Calculated properties

Rh(110)/m-Hf0.5Zr0.5O2(001) (P21/c)/Rh(110) capacitor under short-circuit boundary conditions, 8 cation planes thick, ordered alloy, clamped to the polar phase's lattice, twofold axis a along the polar phase's long axis, fcc Rh strained to fit the film, abrupt single-domain model, at the wider of its two interfaces | r2SCAN+rVV10 (remark: not checked against measurements) | areal density of contacts from the film's Zr to the electrode's Rh: 7.6 per nm² | shortest length of contacts from the film's Zr to the electrode's Rh: 3.06 Å | mean length of contacts from the film's Zr to the electrode's Rh: 3.24 Å
reaction ZrCpCl3* + SiH3* → ZrCpCl2* + SiH3Cl* on Si-terminated ZrSi2(021) (axes c < a < b) | r2SCAN+rVV10//rev-vdW-DF2 (remark: the same calculation in rev-vdW-DF2 missed its lab check) | activation barrier from the separately adsorbed reactants: 1.17 eV
α-cristobalite SiO2(101) with 4.9 single silanols per nm², reaction O-Pd(acac)* + HCOOH → O-Pd(O2CH)* + Hacac (co-reactant's ligand exchange; following O-H* + Pd(acac)2 → O-Pd(acac)* + Hacac; the grafted Pd is bonded to one O and one OH of the surface), 1.63 nm² cell | transition-state theory on r2SCAN+rVV10 (remark: this method missed its lab check on barriers; the products lie above the transition state) | log10 of the rate of crossing the barrier in s⁻¹ (from the gas at 1 Torr, per free site, 200 °C): -2.7 | log10 of the rate of crossing the barrier in s⁻¹ (from the gas at 1 Torr, per free site, 300 °C): -2.1 | log10 of the rate of crossing the barrier in s⁻¹ (from the gas at 1 Torr, per free site, 400 °C): -1.6 | log10 of the rate constant of crossing the barrier in s⁻¹ (from the adsorbed state, 100 °C): -4.0 | log10 of the rate constant of crossing the barrier in s⁻¹ (from the adsorbed state, 200 °C): -0.4 | log10 of the rate constant of crossing the barrier in s⁻¹ (from the adsorbed state, 300 °C): 1.9
bare TiO2 anatase (101) surface, N atom (in C4H12HfN2; bonded to 2 C and Hf) of the adsorbed product of the step Hf(NMe2)3* → Hf(NMe2)2* + NMe2* (earlier: Hf(NMe2)4 dissociates at its bond to NMe2), θ = 0.86 nm⁻² | r2SCAN ΔSCF on r2SCAN+rVV10 geometries (remark: not checked against measurements; the product may have lower forms) | core-level N 1s binding-energy shift (relative to N bonded to 2 C and Hf in gaseous Hf(NMe2)4): 0.00 eV | initial-state part of the N 1s shift (relative to N bonded to 2 C and Hf in gaseous Hf(NMe2)4): 1.10 eV | final-state (screening) part of the N 1s shift (relative to N bonded to 2 C and Hf in gaseous Hf(NMe2)4): -1.10 eV
nickel silicide (NiSi) (Pnma), lanthanum at the nickel position | PBEsol on r2SCAN geometries (remark: not checked against measurements) | solution energy (against bulk La and bulk Ni): 4.94 eV
amorphous In-Ga-Zn oxide (In:Ga:Zn = 2:3:1), In atom (with a share of the trapped electrons; neighbours O at 2.12, 2.19, 2.21 and 2.49 Å; nearest metal In at 2.70 Å; 3.76 Å from the defect) at interstitial H (charge -1; as a hydroxyl; nearest metals Ga at 2.4 Å, Ga at 2.5 Å, In at 2.6 Å, Ga at 2.8 Å and In at 3.2 Å) | HSE06 on r2SCAN geometries (remark: such values missed their lab check, which had only other elements; a learned potential made the glass; the structure isn't a minimum in HSE06; metals trap two of the electrons, and in HSE06 such forms are almost never as stable as charge +1) | quadrupole coupling C_Q of ¹¹⁵In: -323 MHz | field-gradient asymmetry η: 0.25
hydroxyl-covered (0001) face of alpha-Al2O3 with 15.3 bridged OH groups/nm², band of the O-H stretch of weakly hydrogen-bonded OH bonded to two Al and Hf (2 modes per cell) at the reacting site before the step O-H* + (O)2HfCl2* → (O)3HfCl* + HCl (earlier: HfCl4 binds at O-H and loses Cl as HCl, then the grafted group loses Cl as HCl to another O-H), cell covering 1.4 square nanometres | r2SCAN+rVV10 | mean length of the stretching bonds: 0.969 Å | Cartesian force constant between the bond's two atoms (along the bond): 45.4 eV/Å² | hydrogen-bond length from H to Cl or O: 2.31 Å
otherwise H-covered Si(110), band of the scissor of SiH2 bonded to Ge and Si (one mode per cell) at the reacting site after the step Si2H6(g) → Si2H5* + H* (at two bonded surface atoms (bare Si and bare Ge)), 1.3 nm² cell | rev-vdW-DF2 (remark: not checked against measurements; the product may have lower forms) | infrared intensity (per cell, field normal to the surface): 7.0 km/mol